Crystal & Symmetry & Theory & Permittivity at 633 nm (ε1) & Permittivity at 633 nm (ε2) \\
\hline
La8As3PTe4 & R-3m & r2SCAN+rVV10 & 6.9 & 1.6 \\
Fr5Pt3N3 & P-62m & r2SCAN+rVV10 & 1.2 & 1.9 \\
Ba4Cu3Al & Pmm2 & DFT-r2SCAN & -1.6 & 15 \\
La2Pd6Sn & P-3m1 & DFT-r2SCAN & 2.8 & 21 \\
Ag6Ga3Al2 & R-3m & DFT-r2SCAN & -22 & 19 \\
Yb2Pt2Pb & P4/mbm & DFT-r2SCAN & -4.1 & 18 \\
Mg8AuZn2 & C2/m & DFT-r2SCAN & -28 & 21 \\
ScPd4Ga3 & R-3m & DFT-r2SCAN & -2.5 & 13 \\
Cu3Zn & Pm-3m & DFT-r2SCAN & -14 & 4.0 \\
Nb2PtSe2S4 & C2/m & r2SCAN+rVV10 & 10 & 7.1 \\
AgTe3 & Im-3m & r2SCAN+rVV10 & -17 & 4.3 \\
Ag2PS5 & Cm & r2SCAN+rVV10 & 5.6 & 1.8 \\
CaLaTeSe & R3m & r2SCAN+rVV10 & 2.4 & 2.0 \\
YMgPd & P-62m & DFT-r2SCAN & -8.0 & 14 \\
HfFe2P2 & I4/mmm & DFT-r2SCAN & 2.4 & 14 \\
Cr3Rh2Ir3 & Immm & DFT-r2SCAN & -3.5 & 37 \\